{"formula": "calcium cadmium arsenide (CaCd₂As₂)", "sg": "P3̄m1, #164", "case": "(112̄0) facet, 8.9 Å thick layer", "xc": "BLYP", "calculated lowest direct band-gap energy E_dir [eV]": 0.369}
{"formula": "(112̄0) ordered Ta₀.₅Nb₀.₅N surface", "sg": "P6̄m2, #187", "case": "4.4 Å thick layer", "xc": "GGA-PBE", "remark": "doubtful: it includes the strain energy of another functional's geometry", "surface formation energy [J/m2]": 3.11}
{"formula": "chromium iron arsenide (CrFeAs)", "sg": "P4/nmm, #129", "case": "(001) facet, 11.7 Å thick layer", "xc": "GGA-PBE", "remark": "doubtful", "magnetic moment [μ_B/atom]": 0.37}
{"formula": "(100) β-InGaO₃ surface", "case": "12.7 Å thick layer", "xc": "LDA", "E_vac − E_CBM [eV]": 5.29}
{"formula": "(112̄0) WC-type VC surface", "case": "7.0 Å thick layer", "xc": "GGA-PBEsol", "highest spin magnetic moment among all atomic sites [μB]": 0.000}
{"formula": "(010) ordered Cd₀.₇₅Hg₀.₂₅Te surface", "sg": "Cm, #8", "case": "9.2 Å thick layer", "xc": "LDA", "calculated bandgap energy [eV]": 1.44, "measured": "Cd0.75Hg0.25Te (alloy, F-43m): optical gap = 1.03 eV (film, electrodeposited, annealed at 300 C, optical absorption)"}
{"formula": "MoReS₃Se", "sg": "Pmn2₁, #31", "case": "2D slab, layer count 1", "xc": "LDA", "remark": "doubtful: it includes the strain energy of another functional's geometry", "heat of formation [eV per atom]": -0.65}
{"formula": "SnSb₂Se₂Te₂", "sg": "R3m, #160", "case": "2D slab, 2-layer", "xc": "PBE+D3(BJ)", "cleavage energy Ecl [J/m2]": 0.52}
{"formula": "MoSi2C3", "sg": "P3m1", "xc": "rev-vdW-DF2", "N(E) within ~0.4 eV of EF [states/eV per atom]": 0.276}
{"formula": "skippenite (Bi₂Se₂Te)", "case": "2D slab, layer count 1", "xc": "rev-vdW-DF2", "E_vac − E_CBM [eV]": 5.25}
{"formula": "ordered Hf₀.₅Zr₀.₅S₂", "sg": "Pc, #7", "xc": "r²SCAN", "volume [Å³/atom]": 20.0}
{"formula": "zirconium tin oxide (ZrSn₃O₈)", "sg": "R3̄, #148", "xc": "PET-OMAD-S (machine-learned potential)", "polycrystalline shear modulus in the Voigt-Reuss-Hill approximation [GPa]": 94.43, "Young's modulus (Voigt–Reuss–Hill average) [GPa]": 246.8, "Poisson's ratio from the Hill-averaged bulk and shear moduli": 0.307, "longitudinal wave velocity of the polycrystalline aggregate [km s⁻¹]": 6.924, "vt (polycrystal) [km s⁻¹]": 3.655, "Debye temperature (elastic) [K]": 542.7}